{"formula": "amorphous Si2N2O", "case": "reaction Si-O + H2O → Si-OH + H-O of one molecule with one Si-O bond, at the bond with the lowest transition state found", "xc": "r2SCAN+rVV10", "remark": "barely checked against measurements; a learned potential made the glass; probably about 0.2 eV too low, to judge by coupled cluster on molecules; the attacked bond doesn't fully break", "activation barrier (from the molecule's lowest state beside the bond) [eV]": 0.55}
{"formula": "surface reaction CH3C(O)CHC(CH2)O(ads) + O(ads) → CH2C(O)CHC(CH2)O(ads) + OH(ads) on Ni(111)", "xc": "rev-vdW-DF2", "remark": "not checked against measurements", "reaction energy (each species adsorbed separately) [eV]": 0.19}
{"formula": "S at the coincidence interface of Ru(0001) with β-Si3N4(0001)", "case": "solute on the most compressed Ru site, one per 1.58 nm², 25:3 cell match, 30° rotation, Si3N4 strain 2.6% and 2.6%", "xc": "DFT (r2SCAN)", "remark": "not checked against measurements; an idealized interface, with no sites tried inside the Si3N4", "segregation energy from a substitutional site in bulk Ru (negative if bound) [eV]": -0.72}
{"formula": "reaction Ir(cyclo[CCHCHCHCH])(C2H4)2* → Ir(C2H4)2* + cyclo[CCHCHCHCH]* on Si-terminated IrSi(011) (axes b < a < c)", "xc": "harmonic transition-state theory on RPBE//rev-vdW-DF2", "log10 of the forward rate constant in s⁻¹ (200 °C)": 6.0, "log10 of the forward rate constant in s⁻¹ (300 °C)": 7.2, "log10 of the forward rate constant in s⁻¹ (400 °C)": 8.2, "log10 of the backward rate constant in s⁻¹ (300 °C, per site at unit coverages)": 2.1}
{"formula": "gaseous ZrCl(OH)3", "case": "name: chlorotrihydroxozirconium", "xc": "ωB97X-D3(BJ)", "Hirshfeld charge on the Zr atom [e]": 0.83, "Hirshfeld charge on the Cl atom [e]": -0.25, "Hirshfeld charge on each hydroxo ligand [e]": -0.19}
{"formula": "gaseous Te(SiH3)", "case": "name: (silyl)tellurium", "xc": "ωB97M-V//ωB97X-D3(BJ)", "remark": "not checked against measurements", "vertical ionization energy [eV]": 8.71, "adiabatic ionization energy [eV]": 8.53, "vertical electron affinity [eV]": 2.21, "adiabatic electron affinity [eV]": 2.32, "anion vertical detachment energy [eV]": 2.46}
{"formula": "P21/c ZrO2 doped with 6.25% Ce on cation sites, the dopants filling adjacent cation planes in turn perpendicular to the b axis of the polar phase", "case": "Zr30Ce2O64 periodic cell, no epitaxial constraint, relaxed lattice", "xc": "DFT (PBEsol)", "shortest edge of the pseudocubic cell [Å]": 5.157, "middle edge of the pseudocubic cell [Å]": 5.229, "longest edge of the pseudocubic cell [Å]": 5.315}
{"formula": "gas-phase formation of GaHF2 and SiH3SiH2F from GaF3 and Si2H6 via ligand exchange", "xc": "transition-state theory with Eckart tunneling on CCSD(T)//ωB97X-D3(BJ)", "remark": "not checked against measurements; overstated, as the saddle lies below the reactants; its basis overbinds saddles with such heavy atoms, so the barrier is probably too low", "log10 of the rate constant in cm³ molecule⁻¹ s⁻¹ (100 °C, high-pressure limit)": -15.6, "log10 of the rate constant in cm³ molecule⁻¹ s⁻¹ (200 °C, high-pressure limit)": -15.2, "log10 of the rate constant in cm³ molecule⁻¹ s⁻¹ (300 °C, high-pressure limit)": -15.0, "log10 of the rate constant in cm³ molecule⁻¹ s⁻¹ (400 °C, high-pressure limit)": -14.8}
{"formula": "a-WO3 with 4.1 OH/nm² (W native oxide model)", "case": "reaction C2H5O* → C2H4 + O* + H* at a full inhibitor layer of ethanol (bound by EtOH + OH* → C2H5O* + H2O; 3.4 per nm²), 1.46 nm² supercell", "xc": "optB88-vdW//r2SCAN+rVV10", "remark": "r2SCAN+rVV10 missed its lab check on layers' densities and losses; a lower path may exist; may be too low, as electrons probably enter the slab's coarsely sampled conduction band; one patch of a glass that a learned potential made", "activation barrier [eV]": 1.68}
{"formula": "Cu2Al3", "sg": "P-3m1, No. 164", "case": "Cu-rich by 0.2 at.%", "xc": "PBEsol + dilute-defect thermodynamics", "remark": "the same calculation in r2SCAN missed its lab check on diffusion in compounds", "effective activation energy at 300 °C of diffusion by the Al vacancy, formation plus migration (in the basal plane) [eV]": 1.15, "effective activation energy at 300 °C of diffusion by the Al interstitial, formation plus migration (in the basal plane) [eV]": 1.87, "effective activation energy at 300 °C of diffusion by the Cu interstitial, formation plus migration (in the basal plane) [eV]": 1.50}
{"formula": "the reaction MoF5(g) + 5/2 H2(g) → Mo(s) + 5 HF(g)", "xc": "r2SCAN+rVV10//rev-vdW-DF2", "remark": "this method missed its lab check, putting depositions too far uphill", "electronic reaction energy [eV]": 0.85, "reaction free energy with each gas at 1 bar (200 °C) [eV]": 0.22, "reaction free energy with each gas at 1 bar (300 °C) [eV]": 0.02, "reaction free energy with each gas at 1 bar (400 °C) [eV]": -0.18}
{"formula": "single F-for-O substitution in amorphous-phase Ga2O3", "case": "at the oxygen site whose three bonds to gallium measured 1.84, 1.84 and 1.91 Å before defect formation", "xc": "HISS", "remark": "a learned potential made the glass; not checked against measurements; one site in one model; may include the glass's own relaxation; the ion has left its site, so it's more like an interstitial near a neutral vacancy", "transition level below conduction band (+1/-1) [eV]": 0.78}
{"formula": "wurtzite-structure AlN containing 25 at.% calcium and 12.5 at.% tantalum relative to total cations", "case": "zero stress, one Al30Ca12Ta6N48 SQS supercell, best unconstrained minimum-energy path found for switching 48 f.u.", "xc": "DFT (PBEsol)", "remark": "not checked against measurements", "switching barrier [meV per formula unit]": 50.3}
{"formula": "CCHCC(ads) → CHC(ads) + C2(ads) on mixed-terminated (Al/Ir) IrAl(110)", "xc": "harmonic transition-state theory on r2SCAN+rVV10//rev-vdW-DF2", "remark": "the same calculation in rev-vdW-DF2 missed its lab check on barriers", "log10 of the forward rate constant in s⁻¹ (200 °C)": 1.3, "log10 of the forward rate constant in s⁻¹ (300 °C)": 3.2, "log10 of the forward rate constant in s⁻¹ (400 °C)": 4.6, "log10 of the backward rate constant in s⁻¹ (300 °C, per site at unit coverages)": 0.2}
{"formula": "amorphous indium gallium zinc oxide with an atomic ratio of In:Ga:Zn = 1:1:4", "case": "O atom (bonded to 2 In and 2 Zn; to 1 In, 1 Ga and 2 Zn without the defect; 3.32 Å from the defect) at interstitial H (charge -1; as a hydroxyl; nearest metals Ga at 2.5 Å, In at 2.5 Å, In at 2.6 Å, In at 2.7 Å and Zn at 2.8 Å)", "xc": "DFT (r2SCAN)", "remark": "such values missed their lab check; a learned potential made the glass; it may ionize in a larger cell; metals trap two of the electrons, and in HSE06 such forms are almost never as stable as charge +1; includes a lasting rearrangement of the glass", "quadrupole coupling C_Q of ¹⁷O [MHz]": 1.92, "field-gradient asymmetry η": 0.44}
{"formula": "m-ZrO2(-111) hydroxylated with 4.5 bridging OH nm⁻²", "case": "Mo(CO)6 adsorbed, 1.33 nm² supercell", "xc": "ωB97M-V//r2SCAN+rVV10", "remark": "not checked against measurements", "molecular adsorption energy (negative if bound) [eV]": -0.76}
{"formula": "O3 adsorbed on TiN(111), with a full layer of O in the places of the next N, and H on one O in three", "case": "coverage 1.08 per nm², intact", "xc": "rev-vdW-DF2", "remark": "an idealized termination; at best metastable, as a reacted form is lower in r2SCAN+rVV10; a bond of the surface opens", "shortest bond from adsorbate O to surface Ti [Å]": 1.93}
{"formula": "Si0.75Ge0.25(001)/SiO2 heterostructure with the Si0.75Ge0.25 epitaxially strained to Si", "case": "O atom (bonded to 2 Si at 1.60 to 1.64 Å with an angle of 146°; 3.2 Å from the defect's centre; 0.8 Å into the amorphous SiO2 from the interface) at a Si dangling bond (backed by two Si and one Ge, a model of the Pb1 centre) (charge -1; 0.7 Å into the Si0.75Ge0.25 from the interface) in a stack", "xc": "hybrid DFT (HSE06)", "remark": "one small model of the interface; the alloy is an ordered stand-in", "intrinsic-atomic-orbital (IAO) charge of O (ground state) [e]": -0.92}
{"formula": "amorphous InGaZnO4 of low density (5.24 g/cm³)", "case": "In atom (bonded to 6 O at 2.14 to 2.30 Å), defect-free, quenched sample 2", "xc": "LAK on r2SCAN geometries", "remark": "such values missed their lab check, which had only other elements; a learned potential made the glass", "quadrupole coupling C_Q of ¹¹⁵In [MHz]": 57}
{"formula": "non-crystalline HfSiO4", "case": "one H2O molecule", "xc": "transition-state theory on r2SCAN on r2SCAN+rVV10 geometries", "remark": "not checked against measurements; a learned potential made the glass; may hold only below about 10^-9 Pa; for the intact gas, which may also react with the glass; uncertain by an order of magnitude or more; a real film may be far more permeable; in some cells a lower path may be missing, or the barrier is only a lower bound for its path, or the gas only turns or shifts at the saddle, or one of the path's saddles is unconfirmed, so the barrier may be too low", "log10 of the permeability in mol/(m s Pa) (dilute gas, 25 °C, median over 5 cells)": -26.4}
{"formula": "bare W(110) surface", "case": "tetrakis(dimethylamido)hafnium adsorbed on a full inhibitor layer of CF3COOH (bound by CF3COOH → C2OF3* + O* + ½ H2; 3.4 per nm²), surface cell area 1.48 nm², p = 10 Pa", "xc": "transition-state theory on rev-vdW-DF2//r2SCAN+rVV10", "remark": "not checked against measurements; the adsorbed precursor is ionized, so this holds only at about one per cell; with estimated vibrations", "log10 of the equilibrium fractional coverage by the intact molecule, ignoring reactions (250 °C)": -5.5}
{"formula": "HF on an aminated monoclinic HfO2(001) slab with 3.8 bridging NH2 and 3.8 bridging OH per nm²", "case": "intact molecule, surface coverage 0.95 nm^-2", "xc": "rev-vdW-DF2//r2SCAN+rVV10", "remark": "not checked against measurements; the surface is metastable, as it has a lower form; at best metastable, as a reacted form is lower in r2SCAN+rVV10", "adsorption energy (negative if bound) [eV]": -0.40}
{"formula": "W in place of one Ti atom in the top plane of the Si/Ti-terminated C54-TiSi2(131) surface", "case": "a < b < c setting", "xc": "r2SCAN+rVV10 on rescaled rev-vdW-DF2 geometries", "remark": "the same calculation in rev-vdW-DF2 missed its lab check on pure metals", "substitution energy (W taken from solid W, Ti returned to solid Ti) [eV]": 1.32, "segregation energy (from the like site 4.6 Å deep, negative if this site is favored) [eV]": 0.71}
{"formula": "WN", "sg": "Pm-3m, No. 221", "case": "Al interstitial migration", "xc": "optB86b-vdW on r2SCAN geometries", "remark": "not checked against measurements; a structure wasn't relaxed in its final electronic state", "migration barrier (in all three dimensions) [eV]": 7.25, "solution energy at the highest saddle (against bulk Al) [eV]": 5.60}
{"formula": "gas-phase dissociative electron attachment e⁻ + BCl2(dmae) → BCl(dmae) + Cl⁻", "case": "dmae: 2-dimethylaminoethoxo", "xc": "PBE0-D3(BJ)//ωB97X-D3(BJ)", "remark": "not checked against measurements", "thermochemical threshold energy at 0 K [eV]": 1.52}
{"formula": "Mo/o-Hf0.5Zr0.5O2/Mo stack in short circuit ((001)-oriented Pca2_1 film, (110)-oriented metal)", "case": "abrupt-interface single-domain slab with 8 cation planes, ordered cation arrangement, +2% equibiaxial strain, film lattice imposed in plane on bcc Mo, zero of polarization at cubic fluorite", "xc": "TASK on r2SCAN+rVV10 geometries", "remark": "the same calculation in HSE06 missed its lab check", "electron barrier (interface that the polarization points away from) [eV]": 1.84, "electron barrier (interface that the polarization points toward) [eV]": 1.73, "hole barrier (interface that the polarization points away from) [eV]": 3.47, "hole barrier (interface that the polarization points toward) [eV]": 3.58}
{"formula": "an isolated pair of neutral H and Cs atoms", "case": "lowest electronic state found, spin-unrestricted", "xc": "scalar-relativistic r2SCAN", "remark": "spin-contaminated, so the true ground state's may differ", "net number of unpaired spins (0.05 Å apart)": 0.00, "net number of unpaired spins (0.07 Å apart)": 0.00, "net number of unpaired spins (0.1 Å apart)": 0.00, "net number of unpaired spins (0.125 Å apart)": 0.00, "net number of unpaired spins (0.15 Å apart)": 0.00, "net number of unpaired spins (0.25 Å apart)": 0.00}
{"formula": "amorphous indium gallium zinc oxide with an atomic ratio of In:Ga:Zn = 1:1:2", "case": "O atom (bonded to 2 In and 2 Zn; 3.92 Å from the defect) at an O vacancy holding one H (charge -1; as H on metal; the missing O was bonded to 2 Ga and 1 Zn; nearest metals In at 1.8 Å, Zn at 2.1 Å, Ga at 2.7 Å, In at 3.0 Å and Ga at 3.1 Å)", "xc": "DFT (r2SCAN)", "remark": "not checked against measurements; a learned potential made the glass; it may ionize in a larger cell; metals trap two of the electrons, and in HSE06 such forms are almost never as stable as charge +1; without the cell's charged background, about 0.2 eV higher per unit of positive charge; with the core hole its sign may differ", "initial-state O 1s binding-energy shift (relative to its element's mean in the defect-free film) [eV]": -0.29, "initial-state O 1s binding-energy shift (relative to the same atom without the defect) [eV]": -0.42}
{"formula": "L12 Al3Sc", "case": "Mn_Al", "xc": "RPBE", "remark": "not checked against measurements", "relaxation volume [Å³]": -0.7, "local moment on the solute [μB]": 3.1, "change in the total moment from the defect [μB]": 2.9, "slope of the formation energy with tensile biaxial strain in the (001) plane (minimum over orientations) [meV/%]": 4, "slope of the formation energy with tensile biaxial strain in the (001) plane (maximum over orientations) [meV/%]": 8, "slope of the formation energy with tensile strain under uniaxial stress along [100] (minimum over orientations) [meV/%]": 0}
{"formula": "pristine Cu(111)", "case": "F atom (bonded to 3 Cu of the surface; one of 3 alike) of reacted BrF3 (split into Br (on Cu) and 3 × F (on Cu)), adsorption density 1.14 nm⁻²", "xc": "RPBE ΔSCF on r2SCAN+rVV10 geometries", "remark": "its lab check passed, but had no case like this; other products may be lower", "core-level F 1s binding energy (from the Fermi level, calibrated to one measured line) [eV]": 683.07}
{"formula": "methyl-functionalized amorphous SiO2 (model of SiOCH) with 2.8 Si-CH3/nm² and 1.4 OH/nm²", "case": "3-hexyne adsorbed, surface cell area 1.45 nm², p = 10 Pa", "xc": "transition-state theory on optB88-vdW//r2SCAN+rVV10", "remark": "not checked against measurements; one patch of a glass that a learned potential made; the slab may have a lower form", "log10 of the equilibrium fractional coverage by the intact molecule, ignoring reactions (250 °C)": -4.2}
{"formula": "α-GeSe", "sg": "Pnma", "case": "Na on Ge's site", "xc": "DD-RSH-CAM + a hydrogenic model with r2SCAN's band mass", "remark": "this method missed its lab check", "transition level above valence band (0/-1) [eV]": 0.04, "transition level below conduction band (0/-1) [eV]": 1.24}